Simulation summary

ωB97M-V//r2SCAN+rVV10 run on a-Si3N4 with 4.3 NH2/nm² and 4.3 NH/nm², reaction [C2H2N3]* + MoO2Cl2 → Cl* + [C2H2N3]MoO2Cl at a full inhibitor layer of 1,2,4-triazole (bound by triazole + NH2* → C2H2N3* + NH3; 3.4 per nm²), less one molecule per cell,, 1.16 nm² supercell (remark: not checked against measurements; its edge-sharing tetrahedra may be unusually reactive; one patch of a glass that a learned potential made; the slab has a lower form) finished: ΔE_TS (vs. separated reactants) = 1.37 eV, transition-state energy relative to the adsorbed state = 2.94 eV, reaction energy to the adsorbed products, relative to the separated reactants = -0.44 eV, overall reaction energy, separated reactants to separated products = 0.40 eV
ωB97M-V//ωB97X-D3(BJ) run on removal of CO from gaseous Pt(CO)2(PH3) to leave Pt(CO)(PH3) (remark: not checked against measurements) finished: ΔE_diss(0 K) = 0.97 eV
RPBE//r2SCAN+rVV10 run on Cl-covered Si(001)-2×1, strained by +3.0% in its plane, reaction GeH4(g) + Cl* → H* + GeH3Cl(g) (exchange with a surface group; the two bonds swap partners) at a surface Si atom, 2.51 nm² cell (remark: not checked against measurements) finished: pre-reaction adsorption energy, negative when bound = 0.11 eV, reaction energy ΔE, separated reactants → separated products = 0.08 eV, reaction energy excluding product desorption (separated reactants to adsorbed products) = 0.83 eV, desorption energy of the gaseous product = -0.75 eV
PBEsol on r2SCAN geometries run on MoP in P-6m2, No. 187, aluminum-on-molybdenum substitution (Al_Mo) (remark: not checked against measurements) finished: heat of solution of aluminum (references: bulk Al and bulk Mo) = 2.37 eV
r2SCAN+rVV10 run on shorted FeCAP made of (001)-oriented Pca21 Hf0.5Zr0.5O2 and Ir(110) electrodes, t_FE = 8 cation layers, ordered alloy, Ir (FCC) strained to match the FE, single domain, abrupt metal/FE interfaces, P = 0 for cubic fluorite (remark: not checked against measurements) finished: electric field in the film perpendicular to the interfaces (positive in the polarisation direction) = 0.5 MV/cm
RPBE ΔSCF on r2SCAN+rVV10 geometries run on Ir(111)-(2×2) with 0.25 ML of O in fcc sites, N atom (bonded to 2 H, and to 2 Ir of the surface) of intact adsorbed NH2, surface concentration Γ = 0.98 nm⁻² (remark: not checked against measurements) finished: nitrogen 1s core-electron binding energy shift (ΔCEBE) from N bonded to 3 H in gaseous NH3, after addition of the work function of the surface without adsorbate = -1.55 eV
rev-vdW-DF2 run on reaction Ta((CH3)3CNH)(NH)* + H* → Ta(NH)* + (CH3)3CNH2* on N-terminated ε-TaN(10-11) (remark: this method missed its lab check; the saddle is only one stage's, and another may be higher; DFT didn't follow the whole path) finished: E_a relative to separately adsorbed reactants = 2.81 eV
ωB97M-V/C-PCM//B3LYP-D4 run on breaking of the Hf-O bond in a cluster model of HfO2, Hf(OH)3-OHf(OH)3, on reaction with HF2⁻ in the aqueous phase, 3 addl. explicit H2O, 1 M etchant, alt. path (not lowest found), ligand association at the metal first (remark: this method missed its lab check; the metal has fewer neighbors than in many solids, so may react far more easily than its film; the metal may hold too few waters; ωB97M-V's barriers on metals are below measured ones; forms with a further bridge, which can be much lower, were left out) finished: activation free energy at 25 °C (largest rise from the reactants or any earlier minimum) = 54.0 kJ/mol